When the loss of one H atom from adsorbed CH2CH to the Rh(100) surface, leaving C2H2* and H* is calculated with rev-vdW-DF2 (remark: not checked against measurements), the ΔE_r (each adsorbed species calculated separately) is -0.60 eV.

We ran rev-vdW-DF2 on the MoO2Cl2/IrO2(110) adsorption system with a bare substrate (adsorbed as the whole molecule, 0.83 per square nanometre) (remark: the thin slab distorts; at best metastable, as a reacted form is lower in r2SCAN+rVV10) and found that its shortest adsorbate–surface O–Ir distance is 2.00 Å.